First-principles data

VNbO4 (space group I-4m2), (100) surface, 3.9 Å film by PBEsol -> electronic DOS in a window of about ±0.2 eV centered on the Fermi energy 0.472 states/eV per atom, spin polarization near the Fermi level 78.74 %, max. atomic spin moment ms 0.993 Bohr magnetons
tetragonal Ru2HgSi(110) surface (space group P4/mmm), 6.2 Å film by PBEsol -> electronic DOS in a window of about ±0.2 eV centered on the Fermi energy 1.080 states/eV per atom
tetragonal TiNiAl2(100) surface (space group I4/mmm), 4.3 Å film by r2SCAN -> electronic DOS in a window of about ±0.2 eV centered on the Fermi energy 1.038 states/eV per atom
Pt2Mo-type VNi2 (space group Immm) by PBE -> electronic DOS in a window of about ±0.2 eV centered on the Fermi energy 0.850 states/eV per atom, average vF 3.518 10⁵ m/s